[HSE06] O vacancy near the Al2O3/As-terminated GaAs(001) interface, a-Al2O3, 2.5 Å from interface 1 = upper As-terminated GaAs(001) surface in contact with Al2O3, 3×Al coordination (remark: one site in one model; shallow levels aren't counted): charge state stable throughout the band gap of GaAs = 0.00 e